Calculated properties

1. hydroxylated hexagonal La2O3(0001), with 10.0 OH per nm², N atom (in C12H29N3Ta; bonded to 2 C and Ta; one of 2 alike) of the adsorbed product of the step O-H* + Ta(NtBu)(NEt2)3 → O-Ta(NtBu)(NEt2)2* + HNEt2, coverage 0.83 per nm²: PBEsol ΔSCF on r²SCAN+rVV10 geometries (remark: its lab check passed, but had no case like this; one of several forms of this termination; the surface is metastable, as it has a lower form; the product may have lower forms; a little less sure, as it converged slowly) N 1s BE (vs. E_vac of the adsorbate-free surface, one-point calibration to experiment) 401.40 eV
2. bare (0001) surface of α-Al2O3, N atom (bonded to 2 C and Ta; one of 3 alike) of intact adsorbed Ta(NMe2)5, coverage 0.73 per nm²: HSE06 ΔSCF on r²SCAN+rVV10 geometries (remark: its lab check passed, but had no case like this; partly dissociated, with a bond stretched by over 18%; at best metastable, as a reacted form is lower) N 1s BE (vs. E_vac of the adsorbate-free surface, one-point calibration to experiment) 403.75 eV
3. bare (10-10) face of AlN, surface N atom (bonded to 3 Al, and to Ta of the adsorbate; 0.1 Å above the adsorbate-free surface's top heavy atom) beside reacted TaCl5 (split into Cl4Ta (on Al and N) and Cl (on Al)), coverage 1.08 per nm²: r²SCAN ΔSCF on r²SCAN+rVV10 geometries (remark: its lab check passed, but had no case like this; other products may be lower) N 1s BE (vs. E_vac of the adsorbate-free surface, one-point calibration to experiment) 401.59 eV, N 1s chemical shift referenced to the substrate's own N 1s line 0.49 eV, initial-state part of BE(N 1s) − BE(substrate N 1s) 0.78 eV, final-state component of the N 1s CLS (referenced to the substrate line) -0.29 eV
4. bare β-Si3N4(10-10), surface N atom (bonded to H and 2 Si; donating an H bond to N; level with the adsorbate-free surface's top heavy atom) beside reacted aniline (split into C6H6N (on Si) and H (on N)), coverage 0.76 per nm²: HSE06 ΔSCF on r²SCAN+rVV10 geometries (remark: its lab check passed, but had no case like this; other products may be lower) N 1s BE (vs. E_vac of the adsorbate-free surface, one-point calibration to experiment) 403.35 eV, N 1s chemical shift referenced to the substrate's own N 1s line -0.24 eV
5. NH/TiN(111) (1 ML, bulk-continuation N sites), surface N atom (bonded to H and 3 Ti, and to Ti of the adsorbate; 0.1 Å above the adsorbate-free surface's top heavy atom; one of 2 alike) beside the adsorbed product of the step N-TiCl3* + H → N-TiCl2* + HCl (earlier: TiCl4 binds at N-H and loses Cl as HCl), coverage 1.08 per nm²: RPBE ΔSCF on r²SCAN+rVV10 geometries (remark: its lab check passed, but had no case like this; an idealized termination; the product may have lower forms) BE(N 1s) relative to the Fermi edge with single-line experimental calibration 397.11 eV, N 1s chemical shift referenced to the substrate's own N 1s line -0.11 eV
6. hydroxylated monoclinic HfO2(001) surface (7.6 bridging OH/nm²), N atom (in C9H17N2Zr; bonded to 2 C and Zr, and to Hf of the surface; one of 2 alike) of the adsorbed product of the step O-H* + ZrCp(NMe2)3 → O-Zr(C5H5)(NMe2)2* + HNMe2, coverage 0.95 per nm²: HSE06 ΔSCF on r²SCAN+rVV10 geometries (remark: its lab check passed, but had no case like this; the product may have lower forms) N 1s BE (vs. E_vac of the adsorbate-free surface, one-point calibration to experiment) 402.83 eV
7. hydroxylated monoclinic ZrO2(-111) surface (4.5 bridging OH/nm²), N atom (in C12H29N3Ta; bonded to 2 C and Ta; N-C 1.46 to 1.47 Å, N-Ta 2.02 Å) of the adsorbed product of the step O-H* + Ta(NtBu)(NEt2)3 → O-Ta(NtBu)(NEt2)2* + HNEt2, coverage 0.75 per nm²: HSE06 ΔSCF on r²SCAN+rVV10 geometries (remark: its lab check passed, but had no case like this; the product may have lower forms) N 1s BE (vs. E_vac of the adsorbate-free surface, one-point calibration to experiment) 402.35 eV
8. Si(100)-(2×1), with one NH2 and one H on each dimer, and every NH2 on the same side of the row, surface N atom (bonded to 2 H and Si, and to Si of the adsorbate; donating an H bond to N; 0.1 Å below the adsorbate-free surface's top heavy atom) beside intact adsorbed SiH2I2, coverage 0.85 per nm²: PBEsol ΔSCF on r²SCAN+rVV10 geometries (remark: its lab check passed, but had no case like this; at best metastable, as a reacted form is lower) N 1s BE (vs. E_vac of the adsorbate-free surface, one-point calibration to experiment) 403.19 eV